{"formula": "oxygen atom in an interstitial hole at the Σ5 (310)[001] symmetric tilt coincidence-site-lattice boundary in CsCl-structure RhAl", "case": "1 solute atom per 0.84 nm²", "xc": "r2SCAN meta-GGA", "remark": "not checked against measurements", "Rice-Wang change in work of separation per solute atom, solute at its most stable site on either fracture surface (negative if embrittling) [eV]": -0.91, "change in ideal work of separation per area, solute in its most stable free-surface site on either side [J m-2]": -0.17, "free-surface segregation energy ΔE_seg^FS in RhAl, relative to the solute on an interstitial bulk site, for the most stable site on either fracture surface (negative = segregation favored) [eV]": -3.91}
{"formula": "gas-phase dissociative ionization e⁻ + toluene → CH2Ph + H⁺ + 2 e⁻", "xc": "ωB97M-V//ωB97X-D3(BJ)", "thermodynamic threshold (T = 0 K) [eV]": 17.28}
{"formula": "gaseous SiHEt2", "case": "name: diethylhydridosilicon", "xc": "binary-encounter-Bethe (BEB) theory on Hartree-Fock orbitals with an ωB97M-V threshold", "remark": "not checked against measurements", "ionization rate constant K_iz for Maxwellian electrons at T_e = 2 eV [m³/s]": 6.6e-16, "ionization rate constant K_iz for Maxwellian electrons at T_e = 3 eV [m³/s]": 4e-15, "ionization rate constant K_iz for Maxwellian electrons at T_e = 5 eV [m³/s]": 2.2e-14, "ionization rate constant K_iz for Maxwellian electrons at T_e = 10 eV [m³/s]": 1.1e-13}
{"formula": "the gas-phase dissociative electron attachment e⁻ + WHCl2 → WCl2⁻ + H", "xc": "r2SCAN-D4//ωB97X-D3(BJ)", "remark": "not checked against measurements; a ground state's spin is unsure", "thermodynamic threshold (T = 0 K) [eV]": 1.31}
{"formula": "monoclinic hafnium dioxide", "sg": "P2₁/c", "case": "substitutional tungsten on the hafnium site", "xc": "r2SCAN meta-GGA", "tungsten Bader net charge at a total defect charge of +2 [e]": 3.15, "tungsten Bader net charge at a total defect charge of +1 [e]": 2.82, "tungsten Bader net charge at a total defect charge of 0 [e]": 2.46, "tungsten Bader net charge at a total defect charge of -1 [e]": 2.10}
{"formula": "non-crystalline In–Ga–Zn oxide with [In]:[Ga]:[Zn] = 4:2:3", "case": "O atom (bonded to 1 In, 1 Ga and 1 Zn; to 2 In, 1 Ga and 1 Zn without the defect; 2.60 Å from the defect) at an O vacancy (charge +2; the missing O was bonded to 1 In, 1 Ga and 1 Zn; nearest metals Zn at 2.2 Å, In at 2.2 Å, Ga at 2.3 Å, Zn at 3.3 Å and In at 3.4 Å)", "xc": "r2SCAN meta-GGA", "remark": "such values missed their lab check; a learned potential made the glass", "¹⁷O C_Q [MHz]": 4.85, "quadrupole asymmetry parameter η": 0.52}
{"formula": "CH₃C(CH)C(CH)CH₃* → CH₃C(C)C(CH)CH₃* + H* on Ru(101̄1)", "xc": "optB88-vdW//rev-vdW-DF2", "remark": "the same calculation in rev-vdW-DF2 missed its lab check", "E_a from the adsorbed reactant [eV]": 0.32}
{"formula": "amorphous Si₃N₄ with 4.3 NH₂ and 4.3 NH per 100 Å² of surface", "case": "reaction W(CO)6 → W(CO)5* + CO, lateral cell area: 1.16 nm²", "xc": "r2SCAN+rVV10", "remark": "not checked against measurements; its edge-sharing tetrahedra may be unusually reactive; one patch of a glass that a learned potential made; the slab has a lower form", "final-state energy with products adsorbed, relative to reactants at infinite separation [eV]": -0.28, "net reaction energy with reactants and products at infinite separation [eV]": 0.05, "E_des of the gaseous product [eV]": 0.32}